Simulation summary

Compound, Symmetry, System, Theory, Surface energy σ [J/m²]
(10-11)-oriented Pt5Sr surface, #191, "terminated by half a layer of Pt, with Pt and SrPt2 beneath", r2SCAN, 1.76